Computed values

PBE0-D3(BJ)//ωB97X-D3(BJ) gives the gas-phase dissociative electron attachment e⁻ + MoCpF2 → MoF2 + Cp⁻ (remark: not checked against measurements; a ground state's spin is unsure) a 0 K thermochemical limit for the reaction of 1.80 eV.

rev-vdW-DF2 gives Co(CO)₃(NO)(ads) → Co(CO)₃(ads) + NO(ads) on CoSi₂(111) (Si termination, Si precoverage 16.1 nm⁻²) (surface cell area 1.12 nm²) a d(Co–N) at the transition state for the bond being cleaved of 2.58 Å, a ν‡ (magnitude of the imaginary frequency, fixed slab) of 100 cm⁻¹, a transition-state net Bader charge of the adsorbate of -1.60 e and a ZPE difference between transition state and initial state of -0.05 eV.

r²SCAN gives interstitial B in TiSi2 (Fddd) (under 1 bar each of B2H6 and H2, if no compound forms) (remark: not checked against measurements) a common logarithm of the equilibrium B-to-host atom ratio in solid solution at 100 °C of -2.4.

r²SCAN-D4/SMD//B3LYP-D4 gives H₂F₃⁻-induced Si–Si cleavage of SiH₂(SiH₃)-SiH₃ in water (cluster model for Si) (microsolvated by 3 extra waters, 1 mol/L etchant, associative route) (remark: this method missed its lab check) a ΔGRC relative to isolated reactants (T = 25 °C) of 28.8 kJ/mol, a Gibbs activation energy ΔG‡ of TS1 measured from the separate reactants (2 H transfers with formation of the Si-F bond, 25 °C) of 66.5 kJ/mol, a free energy ΔG of the reaction intermediate referenced to infinitely separated reactants (adduct, 25 °C) of 62.2 kJ/mol, a Gibbs energy at 25 °C of the second activated complex (Si–Si bond scission and 2 hydrogen transfers) taking the separated reactants as zero of 97.1 kJ/mol and a Gibbs free energy of the product complex relative to the separated reactants at 25 °C of -46.3 kJ/mol.

HSE06 ΔSCF on r²SCAN geometries predicts that the O_Se-Hᵢ complex in 2H-tungsten(IV) selenide (2H polytype, at the measured lattice, charge -1, atom: Se with 3 W at 2.52 Å, 3.3 Å from the defect) (remark: such values missed their lab check, which had only other elements) has a Se 3d core-electron binding energy shift (ΔCEBE) relative to the pristine lattice of -0.58 eV.

r²SCAN+rVV10 gives a P4mm PbTiO₃(001) slab between two RuO₂-terminated SrRuO₃(001) electrodes held at the same potential (17 cation planes thick, ending in PbO, cubic perovskite SrRuO3 strained to fit the film, abrupt single-domain model, with Sr in place of all the outermost cations at its top interface, polarized away from the top interface, planes counted from the interface that the polarization points away from) (remark: not checked against measurements) a Bader charge averaged over the cations in cation plane 1 of 1.62 e, a Bader charge averaged over the cations in cation plane 2 of 2.31 e, a Bader charge averaged over the cations in cation plane 3 of 1.44 e, a Bader charge averaged over the cations in cation plane 4 of 2.32 e, a Bader charge averaged over the cations in cation plane 5 of 1.44 e and a Bader charge averaged over the cations in cation plane 6 of 2.32 e.

r²SCAN predicts that interstitial O at the coincidence interface of tetragonal MoSi2(110) with Ta-terminated WC-type TaN(0001) (most stable site, one solute atom per 0.71 nm², matched at 4:9 surface cells, rotated by 0.1°, TaN strained by 2.8% and 2.5%) (remark: an idealized interface, with no sites tried inside the TaN) has a distance between the oxygen solute and its closest tantalum neighbor of 2.03 Å, a distance between the oxygen solute and its closest molybdenum neighbor of 2.13 Å, a distance between the oxygen solute and its closest silicon neighbor of 2.49 Å, a distance between the oxygen solute and its closest nitrogen neighbor of 2.71 Å, a Bader charge of the O solute of -1.29 e and a Voronoi volume of the O solute of 10.6 Å³.

r²SCAN+rVV10 predicts that the reaction Al(CH3)2* + F* + Al(CH3)3(g) → Al(CH3)3* + AlF(CH3)2(g) at a top Al atom (originally bonded to 3 F and 3 O) on fluorinated α-Al2O3(0001), with 10.2 F per nm² (in a rebuilt form of the surface, 1.37 nm² cell) (remark: not checked against measurements; a state may be metastable; the starting site has a lower form; the surface has many rebuilt forms, and lower ones may exist) has a reaction energy for uptake of the ligand of 0.07 eV.

r²SCAN+rVV10 predicts that Cd-doped wurtzite ZnO with Cd on 4.17% of cation sites (0 GPa, Zn₄₆Cd₂O₄₈ quasirandom supercell, single configuration, one polar domain) has an electronic (clamped-ion) part of the piezoelectric coefficient e33 of -0.68 C/m², an ionic contribution to the piezoelectric coefficient e33 of 2.03 C/m² and a clamped-ion elastic stiffness constant c33 of 308 GPa.

r²SCAN gives Sn on Ga's site next to interstitial H in wurtzite GaN (P63mc) (charge 0, Cs symmetry, atom: the defect's H, with 1 Sn and 2 Ga as neighbours) an ωE (stiffest axis, all other atoms clamped) of 1703 cm⁻¹, an Einstein-oscillator wavenumber ν̃_E for one atom vibrating along its second-stiffest axis in an otherwise rigid lattice of 1275 cm⁻¹ and a lowest vibrational wavenumber from the single-atom partial Hessian (all other atoms frozen) of 1154 cm⁻¹.

ωB97M-V/C-PCM//B3LYP-D4 predicts that the aqueous cleavage of the Si-Si bond of Si(NH2)3-SiH3 (a cluster model of silicon-rich nitride) by HF (microsolvated by 3 extra waters, 1 mol/L etchant, associative route) (remark: this method missed its lab check; probably overstates the barrier, as another protonated group would leave first) has a largest free energy barrier at 25 °C measured from the reactants or any preceding on- or off-pathway minimum of 68.4 kJ/mol and a per-bond log10 TST rate (rate in s⁻¹) for 1 M etchant at T = 25 °C of 0.8.

r²SCAN-D4//PBE0-D3(BJ) predicts that the gas-phase reaction TiMe(OMe)3 → TiMe(OMe)2 + OMe (remark: not checked against measurements) has a bond dissociation enthalpy (BDE) at 298 K of 423.8 kJ/mol.